Calculated properties

gaseous RhCp(vtms)(CO), name: carbonyl(cyclopentadienyl)(vinyltrimethylsilane)rhodium by ωB97X-D3(BJ) => shortest Rh-C distance (center to ligand) 1.843 Å, longest Rh-C distance (center to ligand) 2.308 Å, C-Rh-Cp angle 133 degrees, C-Rh-vtms angle 90 degrees, Cp-Rh-vtms angle 137 degrees